DFT results

With r2SCAN, we obtain for the (110) face of B2TiW [Amm2, orthorhombic] (film thickness 6.6 Å) a density of states within about 0.2 eV of the Fermi energy of 0.376 states/eV per atom.

Calculations on a film with its surfaces parallel to the (010) planes of CdSbTl (thickness ~10 Å, Hg replacing the outermost Tl atoms) with r2SCAN yield a density of states within about 0.2 eV of the Fermi energy of 0.375 states/eV per atom.

With r2SCAN+D3(BJ), we obtain for MoReS2Se2 [Pm, monoclinic] a density of states within about 0.2 eV of the Fermi energy of 0.485 states/eV per atom.

Calculations on the (100) surface of TiNbSb [I4mm] (3.5 Å film) with vdW-DF3-opt2 yield a density of states within about 0.2 eV of the Fermi energy of 1.122 states/eV per atom.

With PBEsol, we obtain for the (11-20) face of CoNi3Pt2 [P3m1, trigonal] (film thickness 3.9 Å) a density of states within about 0.2 eV of the Fermi energy of 1.596 states/eV per atom, a near-EF spin polarization of -71.57 % and a maximum spin magnetic moment on a single atom of 2.031 Bohr magnetons.

Calculations on the (10-10) face of Ca3Ge2In3Rh [P-62m, hexagonal] (film thickness 6.3 Å) with PBEsol yield a density of states within about 0.2 eV of the Fermi energy of 0.832 states/eV per atom.

With PBEsol, we obtain for the (110) face of Al3Co2Ru [P4/mmm, tetragonal] (film thickness 4.1 Å) a density of states within about 0.2 eV of the Fermi energy of 1.511 states/eV per atom and a near-EF spin polarization of -45.62 %.

Calculations on the (010) surface of Ti3MoC4 [C2/m] (7.6 Å film) with r2SCAN yield a density of states within about 0.2 eV of the Fermi energy of 0.346 states/eV per atom.

Calculations on ordered Ga0.5Al0.5As [P-3m1, trigonal] with r2SCAN+rVV10+SOC yield a density of states within about 0.2 eV of the Fermi energy of 0.315 states/eV per atom and a Fermi velocity averaged over the Fermi surface of 6.945 10⁵ m/s.

Calculations on the (10-10) surface of Pt3GeBi5 [P31m] (22.7 Å film) with HSE12 yield a density of states within about 0.2 eV of the Fermi energy of 0.320 states/eV per atom.

With r2SCAN+D3(BJ)+SOC, we obtain for AuCuRhZn [F-43m, cubic] a density of states within about 0.2 eV of the Fermi energy of 0.200 states/eV per atom and a Fermi velocity averaged over the Fermi surface of 8.391 10⁵ m/s.

With BEEF-vdW, we obtain for MoPt5 [P-62m] a density of states within about 0.2 eV of the Fermi energy of 1.198 states/eV per atom.

Calculations on the (110) face of Mg3PdPt [Cmcm, orthorhombic] (film thickness 8.8 Å) with r2SCAN+SOC yield a density of states within about 0.2 eV of the Fermi energy of 0.314 states/eV per atom.

Calculations on the (100) face of Bi3Sb2Te2 [C2/m, monoclinic] (film thickness 14.4 Å) with PBEsol yield a density of states within about 0.2 eV of the Fermi energy of 0.346 states/eV per atom.

Calculations on the (110) face of AgPd5Sc4 [P4/mmm, tetragonal] (film thickness 9.3 Å) with HSE06 (remark: doubtful) yield a density of states within about 0.2 eV of the Fermi energy of 0.378 states/eV per atom.

With N12, we obtain for a (100) film of RuAl8 (about 13 Å thick ({110} on the underlying cubic axes)) a density of states within about 0.2 eV of the Fermi energy of 0.411 states/eV per atom.